Calculated properties

GGA-PBEsol predicts that Si substituting for Ga (site 1 of 4) in Ga4P3As in Pm (1 in 16) (remark: doubtful) has a substitution energy of 0.78 eV.

GGA-PBEsol predicts that substitutional phosphorus on the oxygen site (next to 2 Ba and 2 La) in barium lanthanum oxide BaLa₂O₄ in No. 63 (x_P = 6.25%) has a total magnetic moment per cell of 1 μ_B and a highest spin magnetic moment among all atomic sites of 0.505 μ_B.

r2SCAN-L predicts that Cs₂Ca₂AsSb in No. 99 has a cell volume per atom of 39.8 Å³ per atom.

r²SCAN predicts that the rubidium magnesium chromium hydride Rb₂MgCrH₆ in No. 164 has a reciprocal of the direction-averaged inverse hole effective mass of 3.236 m_e, a Voigt–Reuss–Hill shear modulus of 12.33 GPa, a Hill-averaged Young's modulus of 30.87 GPa, an elastic constant C11 of 34.86 GPa, an elastic constant C12 of 12.23 GPa and an elastic constant C13 of -0.08 GPa.

r²SCAN predicts that a (010) thin film of barium yttrium sulfide Ba₂YS₃ (about 13 Å thick, orientation given in the ordered crystal's axes, with selenium in place of the outermost sulfur) has a vacuum work function of 2.64 eV.

r²SCAN predicts that a neutral vacant molybdenum site (site 1 of 4) in Zr₄Mo₄CN₇ in No. 6 (32-site supercell) has a mean radial shift ⟨Δr⟩ of the defect's first neighbours (negative if inward) of 0.106 Å and a maximum atomic displacement in the host lattice of 0.592 Å.

r²SCAN gives Ti substituting for Ta in TaIrCoAl in P4mm (1 in 8) a density of states N(E) averaged over approximately EF ± 0.4 eV of 0.605 states/eV per atom.

r²SCAN gives substitutional gallium on the tantalum site in M-YTaO₄ in No. 15 (1 out of 4) a total magnetic moment per cell of 2 μ_B and a highest spin magnetic moment among all atomic sites of 0.684 μ_B.

r²SCAN predicts that a neutral vacant tin site (site 3 of 3) in tin germanide Sn₃Ge₄ in No. 2 (28-site supercell) has a density of states N(E) averaged over approximately EF ± 0.4 eV of 0.228 states/eV per atom.

r²SCAN gives a (10-11) thin film of Ni₂AuIn₄ intermetallic (about 7 Å thick, orientation given in the ordered crystal's axes, with silver in place of the outermost indium) a calculated E_gap of 0.00 eV.

r2SCAN+rVV10 gives the (1 0 0) surface plane of tungsten vanadium oxide WVO₄ in No. 31 (7.0 Å thick) (remark: doubtful: it includes the strain energy of another functional's geometry) a surface energy of 1.83 J m-2.

vdW-DF predicts that B2 MnPd (remark: not the ground state) has a density of states N(E) averaged over approximately EF ± 0.4 eV of 0.537 states/eV per atom, a spin polarization near EF of -44.05 % and a highest spin magnetic moment among all atomic sites of 4.045 μ_B. As measured, MnPd (P4/mmm) has an ordered moment of 4.4 μB (for Mn, neutron diffraction).

HSE gives the (1 0 0) surface plane of hafnium telluride Hf₂Te in No. 12 (7.5 Å thick) a calculated E_gap of 0.00 eV.

r²SCAN gives the (11-20) surface of PdAg in P-6m2 (7.0 Å film) a calculated E_gap of 0.00 eV.

HSE predicts that substitutional aluminum on the indium site in Y₆FeIn₂ intermetallic in No. 189 (1 out of 6) (remark: doubtful: it includes the strain energy of another functional's geometry) has a substitution energy of 0.50 eV.

PBEsol+DMFT predicts that S substituting for O (2-fold site) in Sc2V2O7 in C2/m (14.3% S) has a largest screened d-shell local moment in the paramagnetic phase of 0.824 μ_B and a maximum equal-time d-shell moment of 1.684 μ_B.

HSE predicts that Mn substituting for Fe in HfFe4Al8 in I4/mmm (25% Mn) has a density of states N(E) averaged over approximately EF ± 0.4 eV of 0.317 states/eV per atom, a spin polarization near EF of -21.71 %, a total magnetic moment per cell of 9.549 μ_B and a highest spin magnetic moment among all atomic sites of 3.413 μ_B.

r²SCAN gives a neutral vacant strontium site in SrY₃Zn₄ intermetallic in No. 123 (32-site supercell) (remark: doubtful: the result may have an error that comes from the set-up or the analysis) a mean radial shift ⟨Δr⟩ of the defect's first neighbours (negative if inward) of -0.106 Å.

HSE gives a (11-20) thin film of NiSnBi intermetallic (about 8 Å thick, orientation given in the ordered crystal's axes, with antimony in place of the outermost tin) a calculated E_gap of 0.00 eV.

HSE gives a (010) film of CaZrO3 (about 10 Å thick (on the ordered crystal's own axes)) a VBM depth below vacuum of 3.92 eV.

HSE gives substitutional phosphorus on the oxygen site (site 1 of 3) in gallium aluminum oxide Ga₂Al₃O₈ in No. 12 (1 out of 16) a density of states N(E) averaged over approximately EF ± 0.4 eV of 0.098 states/eV per atom.

HSE predicts that RuCoCu₄Au₃ intermetallic in No. 44 (remark: doubtful: it includes the strain energy of another functional's geometry) has a mixing energy relative to RuCu₄Au₄ and RuCo₄Cu₄ in the I4/mmm structure of -19.59 meV/atom.

HSE gives substitutional lanthanum on the strontium site in barium strontium tin oxide BaSrSnO₄ in No. 63 (1 out of 6) a calculated width of the largest electronic gap close to EF of 3.959 eV and a calculated highest occupied to lowest unoccupied eigenvalue gap of 0.000 eV.

HSE predicts that Sc substituting for Sn in ilmenite CdSnO3 in R-3 (1 in 8) has a substitution energy of -2.06 eV.

PBEsol+DMFT gives Zr₂VCN₂ in No. 156 a largest screened d-shell local moment in the paramagnetic phase of 0.305 μ_B and a maximum equal-time d-shell moment of 1.803 μ_B.

r²SCAN predicts that the (0 1 0) surface plane of Co₂PtNi₄ intermetallic in No. 44 (5.2 Å thick) has a net magnetic moment μ of 1.06 μB/atom.

r²SCAN predicts that a neutral vacant tellurium site (site 7 of 7) in TiMo₃STe₇ in No. 6 (24-atom supercell, referenced to the pure elements) (remark: doubtful: it includes the strain energy of another functional's geometry) has a ΔEf of 2.79 eV.

HSE gives a neutral O interstitial in ScRhNi2B in P4/mmm (30-atom cell, from the pure elements) (remark: doubtful: it includes the strain energy of another functional's geometry) a ΔEf of -2.57 eV.

HSE gives the (0 1 0) surface plane of cesium cobalt oxide CsCo₃O₆ in No. 12 (8.4 Å thick) a calculated E_gap of 1.87 eV.

r²SCAN predicts that a neutral Pt-on-Zn antisite (5-fold site) in Y3Pt2Zn9 in C2/m (28-atom cell) has a density of states N(E) averaged over approximately EF ± 0.4 eV of 0.447 states/eV per atom.

r²SCAN gives the (0 0 1) surface plane of hafnium vanadium oxide HfVO₄ in No. 14 (14.6 Å thick) a VBM depth below vacuum of 4.84 eV.

OFR2 predicts that a neutral vacant lanthanum site in lanthanum zinc hafnium arsenide LaZnHfAs₃ in No. 11 (24-atom supercell, referenced to the pure elements) (remark: doubtful: it includes the strain energy of another functional's geometry) has a ΔEf of 5.61 eV.